clean RuAl(110), surface Ru atom (bonded to 6 Al and 4 Ru, and to Cl and In of the adsorbate; 0.1 Å above the adsorbate-free surface's top heavy atom) beside reacted InCl3 (split into ClIn (on Ru) and 2 × Cl (on Al and Ru)), surface concentration Γ = 1.00 nm⁻²; r2SCAN ΔSCF on r2SCAN+rVV10 geometries (remark: its lab check passed, but had no case like this; other products may be lower); Ru 3d5/2 binding energy shift relative to the substrate peak 0.13 eV; initial-state part of BE(Ru 3d5/2) − BE(substrate Ru 3d5/2) 0.22 eV; Ru 3d5/2 XPS shift due to final-state effects, measured from the substrate's own peak -0.09 eV